Computed values

Compound  Space group  Theory  Remark  Result
monolayer BiOCl on TaSe2  -  r2SCAN+rVV10 with HSE06 band edges  this method failed a lab check: a barrier's change between two contacts, against spectra  Schottky barrier height for electrons 0.791 eV
monoclinic Ge4 Pt1 Rh2  C2/m  DFT-r2SCAN  -  platinum electric field gradient (V_zz) 18.8 ×10²¹ V/m²; (V_xx − V_yy)/V_zz at the Pt site 0.63